Calculated properties

| compound | symmetry | system | functional | result |
|---|---|---|---|---|
| Al4Zr2C5 | R-3m, #166 | neutral missing Al atom (VAl), Wyckoff position 6c at (0, 0, 0.09), Al-rich limit | r2SCAN | energy of formation with atoms fixed at their unrelaxed positions 6.73 eV; change in net magnetisation 0.0 μB |
| TeOF2 | P21, #4 | neutral missing F atom (VF), Wyckoff position 2a at (0.28, 0.38, 0.58), F-rich limit | r2SCAN | energy of formation with atoms fixed at their unrelaxed positions 4.27 eV; change in net magnetisation 1 μB |
| Fe8N | I4/mmm | neutral N vacancy, N-rich | r2SCAN | energy of formation with atoms fixed at their unrelaxed positions 1.57 eV; change in net magnetisation 0.5 μB |
| NiV3 | Pm-3n, #223 | neutral missing Ni atom (Va_{Ni}), under nickel-rich conditions | r2SCAN | energy of formation with atoms fixed at their unrelaxed positions 3.57 eV; change in net magnetisation 0.0 μB |
| NiZrH3 | Cmcm, #63 | neutral missing Ni atom (VNi), under nickel-rich conditions | r2SCAN | energy of formation with atoms fixed at their unrelaxed positions 1.38 eV; change in net magnetisation 0.0 μB |
| η-Sn4Au | Ccce, #68 | neutral missing Au atom (VAu), under gold-rich conditions | r2SCAN | energy of formation with atoms fixed at their unrelaxed positions 1.32 eV |
| YScO3 (yttrium scandate) | Ibca, #73 | neutral missing Sc atom (VSc), Wyckoff position 8c at (0.46, 0, 0.25), Sc-rich limit | r2SCAN | energy of formation with atoms fixed at their unrelaxed positions 15.55 eV; change in net magnetisation 1 μB |
| CaH2P2O7 (calcium acid pyrophosphate) | C2/c, #15 | neutral missing H atom (VH), under hydrogen-rich conditions | r2SCAN | energy of formation with atoms fixed at their unrelaxed positions 3.27 eV; change in net magnetisation 1 μB |
| ZnCd2Se2S | Cmc21, #36 | neutral missing S atom (VS), under sulfur-rich conditions | r²SCAN+rVV10 | energy of formation with atoms fixed at their unrelaxed positions 4.15 eV; change in net magnetisation 0.0 μB |
| Ru2Sc | P63/mmc, #194 | neutral missing Ru atom (VRu), Wyck. 6h, x/a = 0.83, y/b = 0.66, z/c = 0.25, Ru-rich chemical potentials | r2SCAN | energy of formation with atoms fixed at their unrelaxed positions 1.91 eV; change in net magnetisation 0.0 μB |
| NaCl-type strontium telluride | - | neutral missing Sr atom (VSr), under strontium-rich conditions | r²SCAN+rVV10 | energy of formation with atoms fixed at their unrelaxed positions 6.70 eV |
| Ba2Sc2B4O11 | C2/c, #15 | neutral missing O atom (VO), Wyckoff position 4e at (0, 0.58, 0.25), O-rich limit | r2SCAN | energy of formation with atoms fixed at their unrelaxed positions 6.80 eV; change in net magnetisation 0.0 μB |